DFT results

HSE06 run on sphalerite ZnSe, Pt interstitial (Pt_i) finished: dNN(Pt–Se) at q = +2 = 2.56 Å, dNN(Pt–Se) at q = +1 = 2.35 Å, dNN(Pt–Zn) at q = 0 = 2.35 Å
r2SCAN+rVV10 run on orthorhombic Sb2Se3, Pt dopant on a Sb site (Pt_Sb), Wyckoff position 4c, coordinated by 6 Se at an average distance of 2.95 Å finished: dNN(Pt–Se) at q = +3 = 2.44 Å, Δr(Pt) from the lattice site, q = +3 = 0.64 Å, dNN(Pt–Se) at q = +1 = 2.48 Å, Δr(Pt) from the lattice site, q = +1 = 0.18 Å, dNN(Pt–Se) at q = -1 = 2.43 Å, Δr(Pt) from the lattice site, q = -1 = 1.17 Å